DFT results

With LAK on r2SCAN geometries, we obtain for a Zn atom (bonded to 3 O; to 4 O without the defect; 2.63 Å from the defect) at an O vacancy holding one H (charge +1; as H on metal; the missing O was bonded to 1 In, 1 Ga and 2 Zn; nearest metals Zn at 1.6 Å, In at 2.2 Å, Zn at 2.6 Å, Ga at 3.1 Å and In at 3.4 Å) in non-crystalline InGaZnO4 formed by cooling at 270 kelvin per picosecond (remark: such values missed their lab check; a learned potential made the glass; includes a lasting rearrangement of the glass) a zinc-67 quadrupolar coupling C_Q of 50.0 MHz.
Calculations on a Zn atom (bonded to 4 O; 3.16 Å from the defect) at an O vacancy holding one H (charge +1; as H on metal; the missing O was bonded to 2 In and 2 Zn; nearest metals Zn at 1.8 Å, Zn at 2.3 Å, In at 2.5 Å, In at 2.6 Å and Zn at 2.8 Å) in amorphous indium zinc oxide with an atomic In:Zn ratio of 1:3 with LAK on r2SCAN geometries (remark: such values missed their lab check; a learned potential made the glass) yield a zinc-67 quadrupolar coupling C_Q of 17.8 MHz.
Calculations on a Zn atom (bonded to 5 O; to 4 O without the defect; 3.39 Å from the defect) at interstitial H (charge +1; as a hydroxyl; nearest metals Zn at 2.5 Å, In at 2.6 Å, In at 2.7 Å, In at 3.1 Å and Ga at 3.2 Å) in amorphous indium gallium zinc oxide with an atomic ratio of In:Ga:Zn = 5:1:6 with LAK on r2SCAN geometries (remark: such values missed their lab check; a learned potential made the glass) yield a zinc-67 quadrupolar coupling C_Q of 13.7 MHz.
Calculations on a Zn atom (bonded to 4 O; to 5 O without the defect; 2.38 Å from the defect) at interstitial H (charge +1; as a hydroxyl; nearest metals Zn at 2.4 Å, In at 2.5 Å, Zn at 2.6 Å, In at 2.7 Å and Zn at 2.7 Å) in amorphous indium zinc oxide with an atomic In:Zn ratio of 1:1 with r2SCAN meta-GGA (remark: such values missed their lab check; a learned potential made the glass; includes a lasting rearrangement of the glass) yield a zinc-67 quadrupolar coupling C_Q of 12.0 MHz and an EFG asymmetry parameter η of 0.29.